DFT results

compound & symmetry & system & functional & remark & result \\
\hline
CdO2Zn & P3m1 & -2.25% biaxial (0001) strain at constant perpendicular cell length & DFT (PBE) & - & energy relative to the unstrained cell 10.87 meV/atom; mean in-plane stress, positive in tension -5.404 GPa \\
CoGaRe2 & Fm-3m & - & DFT (r2SCAN) & - & density of states within about 0.2 eV of the Fermi level 1.126 states/eV per atom; spin polarisation near the Fermi level -50.31 %; largest spin moment on one atom 1.466 μB \\
NbO5Ta & I4mm & - & rSCAN & doubtful: it includes the strain energy of another functional's geometry & energy of formation -2.87 eV/atom \\
wurtzite GaP & P63mc & - & DFT (PBE) & - & lowest optical phonon at the zone centre (negative if imaginary) 76.58 cm⁻¹ \\
Si4TiV & F222 & P = 3 GPa & DFT (r2SCAN) & - & volume 13.0 Å³/atom \\
LiFe2ZnAs2 & P4mm & +2% uniaxial strain along [001], other dimensions held & DFT (PBE) & - & mean distance to the nearest neighbour 2.442 Å; shortest distance from Fe to its first shell of neighbours 2.352 Å; longest distance from Fe to its first shell of neighbours 2.744 Å \\
GaInPSb & Pmm2 & - & DFT (PBEsol) & - & energy of formation -0.12 eV/atom \\
Cd2SSe & P-4m2 & +1.2% shear strain between [100] and [001] & DFT (PBEsol) & - & energy relative to the unstrained cell 0.279 meV/atom; shear stress 0.288 GPa \\